1. α-cristobalite SiO2(101) with 4.9 single silanols per nm², reaction O-H* + O-Ta(NMe2)4* → (O)2Ta(NMe2)3* + HNMe2 (later ligand exchange; following O-H* + Ta(NMe2)5 → O-Ta(NMe2)4* + HNMe2; the grafted Ta is bonded to one O of the surface), 1.63 nm² cell: RPBE//r2SCAN+rVV10 (remark: r2SCAN+rVV10 missed its lab check on barriers) ΔE‡, largest minimum-to-saddle rise 0.63 eV, ΔE‡_rev, largest minimum-to-saddle increase 1.26 eV, overall barrier Eb (biggest climb from any state to a downstream state, up to and including desorption) 0.63 eV
2. Si(110), with one H on each top Si atom, etch step (*Si)(*SiH)2Si(OCH3) + HF(g) → (*Si)(*SiH)SiF(OCH3) + *SiH2 (HF breaking the Si-Si chain bond), 1.25 nm² cell: HSE06-D3(BJ)//r2SCAN+rVV10 with a CCSD(T) cluster correction (remark: r2SCAN+rVV10 missed its lab check on barriers) intrinsic activation barrier (referenced to the adsorbed reactants) 2.15 eV, barrier height relative to the separated reactants 1.87 eV, Ea (reverse) 2.08 eV
3. β-Si₃N₄(101̄0) surface with 4.5 NH₂/nm² and 4.5 NH/nm², reaction N-H* + HfCl4 → N-HfCl3* + HCl (first ligand exchange), surface cell area 1.32 nm²: ωB97M-V//r2SCAN+rVV10 (remark: r2SCAN+rVV10 missed its lab check on barriers) energy barrier from a local minimum to a saddle point, largest along the path 0.62 eV, ΔE‡_rev, largest rise from a minimum to a saddle 0.36 eV
4. H/Ge(001)-(2×1), H-covered everywhere but the reaction site, reaction Sb(CH3)3(g) → Sb(CH3)2* + CH3* (dissociative adsorption) at the two atoms of one dimer (bare Ge and bare Ge), surface cell area 2.56 nm²: r2SCAN+rVV10 (remark: this method missed its lab check on barriers; one fragment hasn't reached its own site) transition-state energy relative to the adsorbed state 1.60 eV, transition state energy with respect to the isolated reactants 0.17 eV